Computed values

Crystal; Case; Method; Remark; Core-level N 1s binding-energy shift (relative to N bonded to 2 C and Si in gaseous SiH3(NEt2), after adding the adsorbate-free surface's work function) [eV]
Ir(111) (clean surface); "N atom (in C4H10NSi; bonded to 2 C and Si) of reacted SiH3(NEt2) (split into C4H10NSi (on Ir) and 3 × H (on Ir)), adsorbed at an areal density of 0.98/nm²"; PBEsol ΔSCF on r2SCAN+rVV10 geometries; "not checked against measurements; other products may be lower"; -0.17